Computed values

r2SCAN on PBEsol geometries run on W (tungsten) in Im-3m, Bi solute substituting for W at the 71° mixed dislocation with Burgers vector 1/2⟨111⟩, Burgers vector b = 1/2⟨111⟩, ξ = ⟨111⟩, glide on (110), linear defect density of 1 per 8.2 Å (remark: this method missed its lab check) finished: segregation energy to the dislocation, sign chosen so that positive means attraction = 2.15 eV
dielectric-dependent r2SCAN hybrid on r2SCAN geometries run on Si (silicon) in Fd-3m, substitutional V on the Si site at the 30° Shockley partial dislocation, Burgers vector 1/6⟨112⟩, line along ⟨110⟩, glide plane (111), core structure: glide set, with its core atoms paired along the line, one defect per 15.4 Å of line (remark: the same calculation in r2SCAN missed its lab check; for the charge and state that HSE06 prefers) finished: Eb to the dislocation (q = -1, Eb > 0 attractive) = 0.50 eV
HSE06 on r2SCAN geometries run on GaAs in F-43m, Mn on Ga's site at the As core of the 30° Shockley partial, Burgers vector 1/6⟨112⟩, line along ⟨110⟩, glide plane (111), core structure: glide set, with its core atoms paired along the line, one defect per 16.0 Å of line (remark: the same calculation in r2SCAN missed its lab check in Si; includes the potential of a charged line, which depends on the cell) finished: Eb to the dislocation (q = -1, Eb > 0 attractive) = 0.56 eV
HSE06 on r2SCAN geometries run on SiC (silicon carbide) in F-43m, H interstitial at the Si-core Lomer dislocation, Burgers vector 1/2⟨110⟩, line along ⟨110⟩, glide plane (001), core structure: 5/7 ring, one defect per 12.3 Å of line (remark: the same calculation in r2SCAN missed its lab check in Si; the crystal between the cell's cores is strongly sheared) finished: binding energy to the dislocation (positive = attractive) at a Fermi level 0.34 eV above the VBM = 2.21 eV, binding energy to the dislocation (positive = attractive) at a Fermi level 2.18 eV above the VBM = 1.62 eV
HSE06 on r2SCAN geometries run on GaN in P63mc, Na on Ga's site at the threading mixed (a+c) dislocation, Burgers vector 1/3⟨11-23⟩, line along [0001], glide plane (1-100), lowest core structure found, one defect per 10.4 Å of line (remark: the same calculation in r2SCAN missed its lab check in Si; may not be converged with the cell's size; the clean core glided as it trapped holes) finished: binding energy to the dislocation (positive = attractive) at a Fermi level 1 eV above the VBM = 4.67 eV, binding energy to the dislocation (positive = attractive) at a Fermi level 2.79 eV above the VBM = 2.49 eV
RPBE on PBEsol geometries run on Rh in Fm-3m, Ni on Rh's site at the 1/2⟨110⟩ 60° dislocation, Burgers vector 1/2⟨110⟩, line along ⟨110⟩, glide plane (111), one defect per 8.0 Å of line (remark: the same calculation in r2SCAN missed its lab check in other metals) finished: segregation energy to the dislocation, sign chosen so that positive means attraction = 0.34 eV
RPBE on PBEsol geometries run on Ru in P63/mmc, Al on Ru's site at the basal ⟨a⟩ edge dislocation, Burgers vector 1/3⟨11-20⟩, line along ⟨1-100⟩, glide plane (0001), one defect per 9.3 Å of line (remark: the same calculation in r2SCAN missed its lab check in other metals) finished: segregation energy to the dislocation, sign chosen so that positive means attraction = 0.96 eV
RPBE on PBEsol geometries run on Mo (molybdenum) in Im-3m, Sb solute substituting for Mo at the 71° mixed dislocation with Burgers vector 1/2⟨111⟩, Burgers vector b = 1/2⟨111⟩, ξ = ⟨111⟩, glide on (110), linear defect density of 1 per 8.1 Å (remark: the same calculation in r2SCAN missed its lab check in other metals) finished: segregation energy to the dislocation, sign chosen so that positive means attraction = 1.00 eV
RPBE on PBEsol geometries run on Ir in Fm-3m, W on Ir's site at the 1/2⟨110⟩ edge dislocation, Burgers vector 1/2⟨110⟩, line along ⟨112⟩, glide plane (111), one defect per 9.4 Å of line (remark: the same calculation in r2SCAN missed its lab check in other metals) finished: segregation energy to the dislocation, sign chosen so that positive means attraction = 0.38 eV
RPBE on PBEsol geometries run on Cu (copper) in Fm-3m, iridium replacing copper at the pure edge (1/2)⟨110⟩ dislocation, Burgers vector b = 1/2⟨110⟩, ξ = ⟨112⟩, glide on (111), linear defect density of 1 per 8.7 Å (remark: the same calculation in r2SCAN missed its lab check) finished: segregation energy to the dislocation, sign chosen so that positive means attraction = -0.01 eV
r2SCAN on RPBE geometries run on Ni (nickel) in Fm-3m, aluminum replacing nickel at the pure edge (1/2)⟨110⟩ dislocation, Burgers vector b = 1/2⟨110⟩, ξ = ⟨112⟩, glide on (111), linear defect density of 1 per 8.7 Å (remark: this method missed its lab check) finished: segregation energy to the dislocation, sign chosen so that positive means attraction = 0.24 eV
HSE06 on r2SCAN geometries run on AlN in P63mc, In on Al's site at the threading mixed (a+c) dislocation, Burgers vector 1/3⟨11-23⟩, line along [0001], glide plane (1-100), lowest core structure found, one defect per 10.0 Å of line (remark: the same calculation in r2SCAN missed its lab check in Si; may not be converged with the cell's size) finished: Eb to the dislocation (q = 0, Eb > 0 attractive) = 1.47 eV